Compound & Symmetry & Theory & Result \\
\hline
NbSeI3 & P2/c & r2SCAN+D4 & crystallographic density D$_x$ 5.19 g/cm^3; decomposition energy ΔE$_d$ (compound minus competing phases) 4 meV/atom \\
ZnOHF & No. 31 & r2SCAN+rVV10 & crystallographic density D$_x$ 4.74 g/cm^3; decomposition energy ΔE$_d$ (compound minus competing phases) 9 meV/atom; cohesive energy per atom 3.78 eV per atom \\